Compound  Space group  Case  Method  Remark  Result
hydroxylated monoclinic ZrO2(-111) surface (4.5 bridging OH/nm²)  -  C atom (in C6H16HfN2; bonded to 3 H and C; one of 2 alike) of the adsorbed product of the step O-H* + O-Hf(NEtMe)3* → (O)2Hf(NEtMe)2* + HNEtMe (earlier: Hf(NEtMe)4 binds at O-H and loses NEtMe as HNEtMe), 0.75 nm⁻² coverage  HSE06 ΔSCF on r2SCAN+rVV10 geometries  not checked against measurements; the product may have lower forms  C 1s photoelectron peak shift on the binding-energy scale, taking C bonded to 3 H and one C in vapor-phase TEMAH as zero -0.59 eV
amorphous Ta2O5 with 4.7 OH groups/nm²  -  C atom (in C6H17HfN2O; bonded to 2 H, N and C; one of 2 alike) of the adsorbed product of the step O-Hf(NEtMe)3* + H2O → O-Hf(NEtMe)2(OH)* + HNEtMe (earlier: Hf(NEtMe)4 binds at O-H and loses NEtMe as HNEtMe), 0.79 nm⁻² coverage  r2SCAN ΔSCF on r2SCAN+rVV10 geometries  not checked against measurements; one small patch, and a learned potential made the glass; the surface is metastable, as it has a lower form; the product may have lower forms  C 1s chemical shift referenced to the carbon atom bonded to 2 H, N and C in the free tetrakis(ethylmethylamido)hafnium molecule -0.82 eV; initial-state C 1s binding-energy shift with respect to C bonded to 2 H, N and C in the gas-phase Hf(NEtMe)4 molecule 0.05 eV; final-state term of the C 1s CLS (total minus initial-state part) relative to C bonded to 2 H, N and C in gaseous TEMAH -0.87 eV
gas-phase dissociative ionization e⁻ + Cu(nacnac)(SMe2) → Cu(SMe2)⁺ + nacnac + 2 e⁻  -  nacnac: N,N'-dimethyl-2,4-pentanediiminato  PBE0-D3(BJ)//ωB97X-D3(BJ)  not checked against measurements  Eth (thermochemical, 0 K) 9.54 eV
clean W(110)  -  ordered monolayer of the carboxylic acid C7H6O2 (R-COOH → RCOO* + ½ H2, R = phenyl)  optB88-vdW on rev-vdW-DF2 geometries  not checked against measurements; a small difference, which magnifies errors; at one density or more, a carboxylate has bent over, and binds through its carbon too; at one density or more, a ring has leant over, and binds through its carbons  energy change per molecule added on taking the packing density from 3.54 to 4.04 per nm² (negative if energy is released) -1.9 eV; energy change per molecule added on taking the packing density from 4.04 to 4.72 per nm² (negative if energy is released) -3.7 eV
ZB gallium arsenide  -  (Se_{As} + As_{Ga}) complex, charge +1, atom: Ga with 3 As at 2.42 to 2.45 Å and 1 Se at 2.46 Å, 2.5 Å from the defect  r2SCAN ΔSCF  such values missed their lab check, which had only other elements; one k-point can split like atoms by about 0.3 eV  ΔBE(Ga 2p) vs. defect-free bulk 0.41 eV; initial-state contribution to the Ga 2p core-level shift relative to the perfect crystal 0.37 eV; final-state contribution to the Ga 2p core-level shift relative to the perfect crystal 0.04 eV
N vacancy close to the Si3N4/Al0.25Ga0.75N interface for the two polar orientations of Al0.25Ga0.75N  -  in the Al0.25Ga0.75N layer, 1.4 Å from its metal-polar (0001) boundary with Si3N4 (interface 1)  HISS  one site in one model; a metastable level in HSE06; the same calculation in HSE06 missed its lab check  +3/+2 CTL relative to the Al0.25Ga0.75N VBM 1.18 eV; +2/+1 CTL relative to the Al0.25Ga0.75N VBM 0.99 eV
amorphous ternary oxide containing indium and zinc in a mole ratio of 5 to 1  -  O atom (bonded to 4 In at 2.17 to 2.24 Å), quenched, defect-free, sample ID 3  LAK on r2SCAN geometries  such values missed their lab check; a learned potential made the glass  C_Q (e²qQ/h) of ¹⁷O 1.58 MHz
ZnO:Ce (P6_3mc, N_Ce = 8.8×10²⁰ cm⁻³, substitutional on 2.08% of the Zn sublattice)  -  dopants neutral and periodically arranged, cell fixed at undoped r2SCAN, Wyckoff site symmetry m, no SOC  LAK on r2SCAN geometries  the same calculation in HSE06 missed its lab check; another form is close in energy, and other methods may prefer it; the relaxation didn't fully converge  conductivity effective mass along c (pristine host, rigid-band model, same electron density) 0.427 m0; optical effective mass perpendicular to the c axis (undoped host, rigid bands, same electron concentration) 0.443 m0
sapphire (aluminum oxide)  -  (Zn_{Al} + Mg_{Al}) complex, charge +1, spin 3/2, about C1 symmetry, nucleus: Al with 6 O at 1.83 to 1.99 Å, 6.6 Å from the atom with the most spin  r2SCAN on HSE06 geometries  the isotropic part lacks core polarization  ²⁷Al isotropic hyperfine coupling constant -6.86 MHz; b(²⁷Al) = (A∥ − A_iso)/2 0.29 MHz
reaction SiH3CH3* → SiH2CH3* + H* on Si-terminated tetragonal MoSi2(112) precovered with 3.6 (Cp) per nm²  -  slab area 1.65 × 10⁻¹⁴ cm² per cell  RPBE//rev-vdW-DF2  the layer rearranges into a higher form than its reference, and a lower one may exist; the search may have missed a lower arrangement of the layer; the clean surface's cell may differ in width; it binds differently on the clean surface  ETS(covered) − ETS(clean), both relative to the gas phase 1.20 eV
α-AlF3(01-12) at its sixfold site  -  reaction Al* + 3 F* + 2 CH4(g) → Al vacancy + AlF(CH3)2(g) + 2 HF(g) at a top Al atom (originally bonded to 6 F), 1.92 nm² cell  r2SCAN+rVV10  this method missed its lab check on which materials etch  overall reaction energy per atom removed 9.56 eV
diamond cubic Si  Fd-3m  K on Si's site, neutral, 1 unpaired electron, K relaxed off the site  PBEsol (partly with r2SCAN force constants) + T-matrix  not checked against measurements; leaves out scattering by the defect's spin or reorientation; from a small supercell, whose images affect the defect strongly; rough, as an atom is too loosely held to be harmonic; rough, as it relaxed to another structure than r2SCAN's; that move may be an artifact of one k-point; sensitive to a small gap between the defect's levels  ν_res, lowest resonant scattering frequency of phonons, sharp or broad, from phase shifts 1.7 THz
amorphous InGaZnO_x (In/Ga/Zn molar ratio 1/4/1)  -  Ga atom (bonded to 4 O; 3.95 Å from the defect) at interstitial H (charge -1; as H on metal; nearest metals Zn at 1.7 Å, Zn at 1.7 Å, Ga at 2.6 Å, Ga at 3.1 Å and In at 3.3 Å)  r2SCAN  not checked against measurements; a learned potential made the glass; usually not the lowest form at this charge; without the cell's charged background, about 0.2 eV higher per unit of positive charge; with the core hole its sign may differ  Ga 1s XPS binding energy shift (initial-state approximation) referenced to the mean of all Ga sites in the defect-free film -0.19 eV; initial-state contribution to the Ga 1s binding energy shift, referenced to the same atom with no defect present -0.04 eV
reaction TaCp2(NH)* → TaCp2N* + H* on N-terminated ε-TaN(10-11)  -  -  harmonic transition-state theory on RPBE//rev-vdW-DF2  -  decadic logarithm of the forward rate coefficient in s⁻¹ at 200 °C 0.3; decadic logarithm of the forward rate coefficient in s⁻¹ at 300 °C 2.6; decadic logarithm of the forward rate coefficient in s⁻¹ at 400 °C 4.2
an N dangling bond (backed by two Al and one Ga) with added F near the interface of SiO2 on the polar faces of Al0.25Ga0.75N  -  1.0 Å into the Al0.25Ga0.75N from interface 2, the N face, (000-1), of Al0.25Ga0.75N against SiO2  HISS  one site in one model; shallow levels aren't counted; a lower structure may be missing; the passivant doesn't stay bonded at the defect; the defect moves or rebonds away from this site  thermodynamically stable charge state for EF at the Al0.25Ga0.75N valence band maximum 0.00 e; stable charge state for the Fermi level at the Al0.25Ga0.75N conduction band minimum -2 e
clean Cu(111)  -  reaction NMe2* → MeN=CH2* + H* (ligand's decomposition on a metal; following HNMe2 → NMe2* + H), slab model with a 0.88 nm² lateral cell  rev-vdW-DF2//r2SCAN+rVV10  not checked against measurements  ΔrE 0.15 eV
β-Si3N4(0001) with surface densities of 6.0 NH2/nm² and 6.0 NH/nm²  -  etch step (*N)2(*NH)Si(NH2) + HF(g) + NH3(g) → (*N)(*NH)SiF(NH2) + *NH + NH3(g) (HF breaking the Si-N back bond (to *N), with NH3 as the proton's relay), periodic surface cell, 1.50 nm² in area  rev-vdW-DF2//r2SCAN+rVV10  not checked against measurements  energy of the separated products relative to the separated reactants 0.76 eV; energy of reaction at the most favorable site found, from isolated reactants to desorbed products -0.27 eV; reaction energy to the adsorbed products, referenced to the separated reactants, excluding desorption 0.47 eV
atomic Ti adsorbed on Al-terminated Al3Ti(110) precovered with 5.7 Al(CH3) per nm²  -  1.4 nm² cell  rev-vdW-DF2  this method missed its lab check on clean surfaces; the layer rearranges into a lower form than its reference; the search may have missed a lower arrangement of the layer  formation energy relative to Ti(s) -0.20 eV; adsorption energy relative to that on the clean surface (positive = destabilized) -1.00 eV
3C-silicon carbide  -  Ni_{Si}, 3C polytype, charge +1, spin 1/2, about C3v symmetry, nucleus: Ni with 4 C at 1.92 to 1.93 Å, part of the defect and with the most spin  r2SCAN on HSE06 geometries  transition-metal guests' couplings missed their lab check; much of the isotropic part may be the PAW potential's error; the orbital term is left out, and may be large  Fermi contact term for ⁶¹Ni 27.2 MHz
amorphous InGaZnO_x (In/Ga/Zn molar ratio 10/1/1)  -  O atom (of a hydroxyl; neighbours In at 2.16 Å (which has 5 O), In at 2.29 Å (6 O), In at 2.46 Å (6 O); H at 0.972 Å; 0.97 Å from the defect) at interstitial H (charge +1; as a hydroxyl; nearest metals In at 2.7 Å, In at 2.7 Å, In at 2.7 Å, In at 3.2 Å and In at 3.2 Å), 1 eV broadening applied, energy calibrant: measured ZnO peak  LAK with a full core hole on r2SCAN geometries  such values missed their lab check; a learned potential made the glass; the structure isn't a minimum in HSE06  O K-edge absorption onset at a cross section of 0.25 Mb 533.57 eV; O K-edge XAS centroid (528–548 eV) 539.05 eV; photon energy of the 1st of 2 absorption maxima at the oxygen K edge 535.4 eV; E_peak (O K-edge XAS, 2nd of 2 peaks) 539.8 eV
bixbyite indium(III) oxide  No. 206  C_{i}, defect charge +4, concentration 1e20 cm⁻³, carrier-phonon scattering not included  HSE06 (partly with r2SCAN force constants) + T-matrix and Boltzmann transport  the same calculation in r2SCAN missed its lab check on dopants that give free carriers; the defect's scattering is probably a little low  avg. phonon-defect relaxation rate 1/τ_def (f = 0.5 THz) 0.36 ns⁻¹; avg. phonon-defect relaxation rate 1/τ_def (f = 1 THz) 6.8 ns⁻¹; avg. phonon-defect relaxation rate 1/τ_def (f = 1.5 THz) 46 ns⁻¹; avg. phonon-defect relaxation rate 1/τ_def (f = 2 THz) 180 ns⁻¹; avg. phonon-defect relaxation rate 1/τ_def (f = 3 THz) 180 ns⁻¹; avg. phonon-defect relaxation rate 1/τ_def (f = 4 THz) 160 ns⁻¹
Zn-site-doped ZnO (P63mc, [P]/([P]+[Zn]) = 2.78%, N_P = 1.2×10²¹ cm⁻³)  -  dopants neutral and periodically arranged, cell fixed at undoped r2SCAN, Wyckoff site symmetry m, no SOC  LAK on r2SCAN geometries  not checked against measurements; another form is close in energy, and other methods may prefer it  shift of the lowest VBM sublevel (doped − undoped) -0.037 eV; lowest-sublevel spectral weight of the split valence band edge Ev 35 %; dopant-induced energy shift of the second-lowest-lying state split from the valence-band edge 0.054 eV; spectral weight of the second-lowest sublevel of the split valence band edge 33 %
SiO2(101) (α-cristobalite, 4.9 single silanols/nm²)  -  band of the Hf-O stretch of OH bonded to Hf and Zr (one mode per cell) at the reacting site after the step Hf-O-H* + Zr(NMe2)4 → Hf-O-Zr(NMe2)3* + HNMe2 (earlier: HfCl4 binds at O-H and loses Cl as HCl, then H2O replaces the grafted group's Cl with OH, releasing HCl (three times)), computational cell 1.6 nm² in area  r2SCAN+rVV10  not checked against measurements; the product may have lower forms; less sure, as it couples to atoms that were held  IR intensity per cell with the field normal to the surface 17 km/mol
Zn2SnO4 (P4122) with Al on 6.25% of the Zn sites (1.5×10²¹ cm⁻³)  -  periodic array of neutral dopants, site beside 6 O, at the undoped r2SCAN lattice, site symmetry 2  r2SCAN  the same calculation in HSE06 missed its lab check  relative SOC correction to m_opt for the undoped host with rigid bands at the same electron concentration n 0.0 %
luzonite Ga0.75Al0.25As  No. 215  Mn_{i}, ordered alloy  r2SCAN  a lower state may be missing  unpaired electron count at charge +2 5; unpaired electron count at charge +1 4; unpaired electron count at charge 0 3; m_loc(Mn), q = +2, PAW-sphere projection 4.12 μB; m_loc(Mn), q = +1, PAW-sphere projection 3.69 μB; m_loc(Mn), q = 0, PAW-sphere projection 3.13 μB
amorphous La2O3  -  reaction La-O + HCl → La-Cl + H-O of one molecule with one La-O bond, at one 2.82 Å bond picked as typical, with the attacked La bonded to 6 O, and the leaving O to 5 La at angles of 81°, 85°, 93° and 175° to the bond  r2SCAN+rVV10  this method missed its lab check on reaction energies; a learned potential made the glass; other bonds change too; the search is unsure in glasses with a metal; the molecule falls apart with no barrier; the attacked bond doesn't fully break  E(product) − E(empty glass) − E(free molecule) -1.82 eV
regular Si–O bond near the interface between amorphous SiO2 and amorphous Al2O3 on top of it  -  0.4 Å into the amorphous Al2O3 from interface 1, total charge 0, reaction: Si-O + H2 → Si-H + H-O  HISS  one path at one site in one model; not checked against measurements  IS energy referenced to the separated reactants, neutral site and gas-phase H2 0.10 eV; formation energy of the final state from the neutral site and gas-phase H2 0.88 eV
Si-Si scission by F⁻(aq) (Si model cluster: Si(SiH3)F2-SiH3)  -  6 extra explicit H2O, [etchant] = 1 M, associative pathway  r2SCAN-D4/SMD//B3LYP-D4  this method missed its lab check  free energy of the pre-reaction complex with respect to the isolated reactants at 25 °C 15.2 kJ/mol; Gibbs energy of the first transition state relative to the separated reactants (Si-F forms and Si-O forms, 25 °C) 44.2 kJ/mol; free energy of intermediate 1 (adduct) at 25 °C with respect to the separated reactants 8.6 kJ/mol; relative Gibbs energy of TS2 (Si-Si cleavage, 25 °C, separated reactants = 0) 46.4 kJ/mol; Gibbs free energy of the second intermediate (bond cleaved, new group on the central atom) relative to the separated reactants at 25 °C 23.9 kJ/mol; Gibbs energy ΔG of transition state 3 (hydrogen transfer step) with respect to infinitely separated reactants at 25 °C 24.1 kJ/mol
addition reaction MoO2Br2 + HF → MoO(OH)Br2F in the gas phase  -  -  PW6B95-D3(BJ)//ωB97X-D3(BJ)  not checked against measurements  ΔH‡ (298 K, singlet path, vs. separated reactants) 55.4 kJ/mol
amorphous In-Ga-Zn oxide (In:Ga:Zn = 2:1:2)  -  O atom (bonded to 2 In, 1 Ga and 1 Zn at 1.87 to 2.38 Å), defect-free, quenched sample 5  r2SCAN with semicore states  such values missed their lab check; a learned potential made the glass  C_Q (e²qQ/h) of ¹⁷O 3.56 MHz
baddeleyite-type hafnia  -  (Sn_{Hf} + Lu_{Hf}) complex, charge +1, spin 1, about C1 symmetry, nucleus: Lu with 7 O at 2.19 to 2.38 Å, part of the defect, 2.23 Å from the atom with the most spin  PBEsol on HSE06 geometries  the isotropic part lacks core polarization  isotropic hyperfine constant a_iso of lutetium-175 2.21 MHz; anisotropic ¹⁷⁵Lu hyperfine constant b (A∥ = a + 2b) 7.44 MHz
cleavage of the Ti–O bond by H3PO4 in water for the Ti(OH)3-OTi(OH)3 cluster model of TiO2  -  1 explicit waters added, 1 mol/L etchant, incoming group attaches to the metal first  ωB97M-V/SMD//B3LYP-D4  this method missed its lab check; includes the metal's uptake of water; the metal may hold too few waters; forms with a further bridge, which can be much lower, were left out  G_rel of intermediate 3 (bond intact, new non-H2O ligand on metal, zero at separated reactants, 25 °C) -14.4 kJ/mol; ΔG of the product complex vs. separated reactants (25 °C) 4.0 kJ/mol